Computed values

| Formula | Symmetry | System | Method | Electronic density of states near the Fermi level (within about 0.4 eV) [states/eV per atom] |
|---|---|---|---|---|
| GaAgSc2 | Fm-3m | neutral gallium-on-silver antisite (Ga_Ag), 32 atoms/cell | TM | 0.764 |
| Al5Cu2Ru2Ni | Cm | - | hybrid DFT (HSE06) | 0.297 |
| IrTi3O | Cmcm | ruthenium replacing iridium (Ru_Ir), 1 out of 6 | DFT-PBEsol | 0.667 |
| V7Ti | R-3m | neutral vanadium-on-titanium antisite, 32 atoms/cell | HISS | 1.198 |